First-principles data

| Crystal | Symmetry | measured | Functional | Remark | Formation enthalpy [eV atom⁻¹] |
|---|---|---|---|---|---|
| PrNi6Sn4Si2 | P6/mmm | - | PBE | - | -0.36 |
| Laves phase KBi2 | - | - | AM05+SOC | doubtful: it includes the strain energy of another functional's geometry | -0.31 |
| trigonal AlCl3 | P321, no. 150 | AlCl3 (C2/m): formation enthalpy -704.2 kJ/mol, or -1.825 eV/atom (298.15 K) | PBE+D3(BJ) | doubtful: it includes the strain energy of another functional's geometry | -1.41 |
| monoclinic Ti2TaNbSi8 | Cm, no. 8 | - | r2SCAN+rVV10 | doubtful: it includes the strain energy of another functional's geometry | -0.45 |